According to ωB97X-D3(BJ), the transition state for the gas-phase abstraction reaction MoOCl3 + H → MoOCl2 + HCl (on the triplet potential energy surface) has an imaginary frequency magnitude of 1170 cm⁻¹, a Σq_Hirshfeld (atoms of reactant 1) of -0.03 e and a summed atomic spin populations Σρ_spin of the reactant 1 fragment of 1.35.
At the ωB97X-D3(BJ) level, the transition state of the gas-phase oxidative addition Ru(C2H5)Cp(CO) + NH3 → RuH(C2H5)(NH2)Cp(CO) (along the singlet reaction coordinate) shows an imaginary frequency magnitude of 914 cm⁻¹ and a Σq_Hirshfeld (atoms of reactant 1) of 0.14 e.
According to ωB97X-D3(BJ), the transition state of the gas-phase ligand exchange WH2Cp2 + Zn(C2H5)2 → WH(C2H5)Cp2 + ZnH(C2H5) (along the singlet reaction coordinate) has an imaginary frequency magnitude of 168 cm⁻¹, a bond length d_W–Zn of the additional bond between the two reacting species of 2.78 Å, a Mayer bond index of the additional W–Zn bond joining the two reactants of 0.25 and a Σq_Hirshfeld (atoms of reactant 1) of 0.09 e.
According to ωB97X-V, the transition state for the gas-phase silylation reaction MoCl5 + SiH4 → Mo(SiH3)Cl4 + HCl (on the doublet potential energy surface) has an imaginary frequency magnitude of 638 cm⁻¹, a bond length d_Mo–H of the additional bond between the two reacting species of 1.91 Å, a Mayer bond index of the additional Mo–H bond joining the two reactants of 0.23, a Σq_Hirshfeld (atoms of reactant 1) of -0.12 e and a summed atomic spin populations Σρ_spin of the reactant 1 fragment of 1.05.
According to ωB97X-V, the MoF6 + AlCl3 → MoClF5 + AlCl2F ligand-exchange transition state in the gas phase (step 1 of 2 on the singlet surface) has an imaginary frequency magnitude of 80 cm⁻¹ and a Σq_Hirshfeld (atoms of reactant 1) of 0.26 e.
According to ωB97X-D3(BJ), the transition state of the gas-phase abstraction CuCl + H → Cu + HCl (on the doublet potential energy surface) has an imaginary frequency magnitude of 1030 cm⁻¹, a bond length d_Cu–H of the additional bond between the two reacting species of 1.58 Å, a Mayer bond index of the additional Cu–H bond joining the two reactants of 0.63, a Σq_Hirshfeld (atoms of reactant 1) of 0.01 e and a summed atomic spin populations Σρ_spin of the reactant 1 fragment of 0.84.
According to ωB97X-D3(BJ), the transition state of the gas-phase reaction Ru(C2H5)Cp(CO) + Si(OH)2(OSiH3)2 → RuH(OSi(OH)(OSiH3)2)(C2H5)Cp(CO) (singlet path; second reactant: a molecular model of a geminal silanol; surface modeled: silica) has an imaginary frequency magnitude of 1130 cm⁻¹ and a Σq_Hirshfeld (atoms of reactant 1) of 0.26 e.
At the ωB97X-D3(BJ) level, the RhCl3 + BH3 → RhHCl2 + BH2Cl ligand-exchange transition state in the gas phase (step 2 of 2 on the singlet surface) shows an imaginary frequency magnitude of 67 cm⁻¹, a bond length d_Rh–B of the additional bond between the two reacting species of 2.03 Å, a Mayer bond index of the additional Rh–B bond joining the two reactants of 0.50, a bond length d_Rh–H of the additional bond between the two reacting species of 1.86 Å, a Mayer bond index of the additional Rh–H bond joining the two reactants of 0.24 and a Σq_Hirshfeld (atoms of reactant 1) of 0.02 e.
At the ωB97X-D3(BJ) level, the transition state of the gas-phase ligand exchange Ru(C2H5)Cp(CO)2 + SiH2Cl2 → RuHCp(CO)2 + SiHCl2CH2CH3 (along the singlet reaction coordinate) shows an imaginary frequency magnitude of 186 cm⁻¹, a bond length d_Ru–Si of the additional bond between the two reacting species of 2.41 Å, a Mayer bond index of the additional Ru–Si bond joining the two reactants of 0.56 and a Σq_Hirshfeld (atoms of reactant 1) of 0.24 e.
According to ωB97X-D3(BJ), the transition state of the gas-phase ligand exchange MoO2Cl2 + SiH3N(CH3)2 → MoO2(N(CH3)2)Cl + SiH3Cl (along the singlet reaction coordinate) has an imaginary frequency magnitude of 72 cm⁻¹ and a Σq_Hirshfeld (atoms of reactant 1) of -0.04 e.
At the ωB97X-D3(BJ) level, the transition state of the gas-phase ligand exchange GaF3 + AlH3 → GaHF2 + AlH2F (singlet path, step 2 of 2) shows an imaginary frequency magnitude of 100 cm⁻¹ and a Σq_Hirshfeld (atoms of reactant 1) of -0.29 e.
According to ωB97X-D3(BJ), the SiHCl3 + CF3 → SiCl3 + CHF3 TS (abstraction, gas phase) (on the doublet potential energy surface) has an imaginary frequency magnitude of 1145 cm⁻¹, a Σq_Hirshfeld (atoms of reactant 1) of 0.00 e and a summed atomic spin populations Σρ_spin of the reactant 1 fragment of 0.37.
At the ωB97X-D3(BJ) level, the PtCl2(CO)2 + Zn(C2H5)2 → Pt(C2H5)Cl(CO)2 + Zn(C2H5)Cl ligand-exchange transition state in the gas phase (along the singlet reaction coordinate) shows an imaginary frequency magnitude of 149 cm⁻¹, a bond length d_Cl–Zn of the additional bond between the two reacting species of 2.64 Å, a Mayer bond index of the additional Cl–Zn bond joining the two reactants of 0.23 and a Σq_Hirshfeld (atoms of reactant 1) of 0.10 e.
According to ωB97X-D3(BJ), the transition state of the gas-phase ligand exchange ScCp3 + Al(CH3)3 → Sc(CH3)Cp2 + Al(CH3)2Cp (singlet path, step 1 of 2) has an imaginary frequency magnitude of 88 cm⁻¹ and a Σq_Hirshfeld (atoms of reactant 1) of 0.09 e.
At the ωB97X-D3(BJ) level, the activated complex of the insertion SiH(CH3)3(g) + SiHCl(g) → CH3Si(CH3)2SiH2Cl(g) (along the singlet reaction coordinate) shows an imaginary frequency magnitude of 388 cm⁻¹ and a Σq_Hirshfeld (atoms of reactant 1) of 0.15 e.
At the ωB97X-D3(BJ) level, the activated complex in the gas-phase reaction between CH3CH2OH and SiF(OSiH3)3 yielding HF and Si(OSiH3)3(OCH2CH3) (singlet path; second reactant: a molecular model of a fluoride; surface modeled: silica) shows an imaginary frequency magnitude of 397 cm⁻¹ and a Σq_Hirshfeld (atoms of reactant 1) of 0.29 e.